Calculated properties

Compound	System	Method	Remark	Result
gaseous Pt(CO)2(py)	name: dicarbonyl(pyridine)platinum	G0W0@ωB97X-D3(BJ)//ωB97X-D3(BJ)	not checked against measurements	E_B of occupied level 19 (numbered from the HOMO, degenerate levels grouped) 18.5 eV; E_B of occupied level 20 (numbered from the HOMO, degenerate levels grouped) 18.5 eV; E_B of occupied level 21 (numbered from the HOMO, degenerate levels grouped) 21.3 eV; E_B of occupied level 22 (numbered from the HOMO, degenerate levels grouped) 25.0 eV; E_B of occupied level 23 (numbered from the HOMO, degenerate levels grouped) 26.0 eV; E_B of occupied level 24 (numbered from the HOMO, degenerate levels grouped) 29.9 eV
gaseous SiMe(NMe2)2	name: bis(dimethylamido)(methyl)silicon	G0W0@ωB97X-D3(BJ)//ωB97X-D3(BJ)	not checked against measurements	E_B of occupied level 19 (numbered from the HOMO, degenerate levels grouped) 22.3 eV; E_B of occupied level 20 (numbered from the HOMO, degenerate levels grouped) 22.8 eV; E_B of occupied level 21 (numbered from the HOMO, degenerate levels grouped) 27.4 eV; E_B of occupied level 22 (numbered from the HOMO, degenerate levels grouped) 27.8 eV
gaseous YH(NEtMe)2	name: bis(ethylmethylamido)hydridoyttrium	G0W0@ωB97X-D3(BJ)//ωB97X-D3(BJ)	not checked against measurements	E_B of occupied level 19 (numbered from the HOMO, degenerate levels grouped) 23.8 eV; E_B of occupied level 20 (numbered from the HOMO, degenerate levels grouped) 26.7 eV; E_B of occupied level 21 (numbered from the HOMO, degenerate levels grouped) 31.6 eV
gaseous Mo(MeCp)(CO)	name: carbonyl(methylcyclopentadienyl)molybdenum	G0W0@ωB97X-D3(BJ)//ωB97X-D3(BJ)	not checked against measurements; a ground state's spin is unsure	E_B of occupied level 19 (numbered from the HOMO, degenerate levels grouped) 22.6 eV; E_B of occupied level 20 (numbered from the HOMO, degenerate levels grouped) 23.8 eV; E_B of occupied level 21 (numbered from the HOMO, degenerate levels grouped) 26.9 eV; E_B of occupied level 22 (numbered from the HOMO, degenerate levels grouped) 32.2 eV
gaseous Mo(CO)3(PMe3)	name: tricarbonyl(trimethylphosphine)molybdenum	G0W0@ωB97X-D3(BJ)//ωB97X-D3(BJ)	not checked against measurements	E_B of occupied level 19 (numbered from the HOMO, degenerate levels grouped) 23.0 eV; E_B of occupied level 20 (numbered from the HOMO, degenerate levels grouped) 24.8 eV; E_B of occupied level 21 (numbered from the HOMO, degenerate levels grouped) 32.7 eV; E_B of occupied level 22 (numbered from the HOMO, degenerate levels grouped) 33.4 eV
gaseous Ir(MeCp)(cod)	name: (1,5-cyclooctadiene)(methylcyclopentadienyl)iridium	G0W0@ωB97X-D3(BJ)//ωB97X-D3(BJ)	not checked against measurements	E_B of occupied level 19 (numbered from the HOMO, degenerate levels grouped) 15.0 eV; E_B of occupied level 20 (numbered from the HOMO, degenerate levels grouped) 16.1 eV; E_B of occupied level 21 (numbered from the HOMO, degenerate levels grouped) 16.7 eV; E_B of occupied level 22 (numbered from the HOMO, degenerate levels grouped) 16.9 eV; E_B of occupied level 23 (numbered from the HOMO, degenerate levels grouped) 17.7 eV; E_B of occupied level 24 (numbered from the HOMO, degenerate levels grouped) 17.8 eV
gaseous MnCp(CO)(N2)	name: carbonyl(cyclopentadienyl)(dinitrogen)manganese	G0W0@ωB97X-D3(BJ)//ωB97X-D3(BJ)	not checked against measurements; a ground state's spin is unsure	E_B of occupied level 19 (numbered from the HOMO, degenerate levels grouped) 18.0 eV; E_B of occupied level 20 (numbered from the HOMO, degenerate levels grouped) 18.1 eV; E_B of occupied level 21 (numbered from the HOMO, degenerate levels grouped) 18.1 eV; E_B of occupied level 22 (numbered from the HOMO, degenerate levels grouped) 19.8 eV; E_B of occupied level 23 (numbered from the HOMO, degenerate levels grouped) 22.6 eV; E_B of occupied level 24 (numbered from the HOMO, degenerate levels grouped) 27.1 eV
gaseous Ru(O2CH)3	name: tris(formato)ruthenium	G0W0@ωB97X-D3(BJ)//ωB97X-D3(BJ)	not checked against measurements	E_B of occupied level 19 (numbered from the HOMO, degenerate levels grouped) 34.1 eV
gaseous Ni(CO)2(py)	name: dicarbonyl(pyridine)nickel	G0W0@ωB97X-D3(BJ)//ωB97X-D3(BJ)	not checked against measurements	E_B of occupied level 19 (numbered from the HOMO, degenerate levels grouped) 18.5 eV; E_B of occupied level 20 (numbered from the HOMO, degenerate levels grouped) 21.3 eV; E_B of occupied level 21 (numbered from the HOMO, degenerate levels grouped) 24.9 eV; E_B of occupied level 22 (numbered from the HOMO, degenerate levels grouped) 26.0 eV; E_B of occupied level 23 (numbered from the HOMO, degenerate levels grouped) 29.9 eV; E_B of occupied level 24 (numbered from the HOMO, degenerate levels grouped) 33.7 eV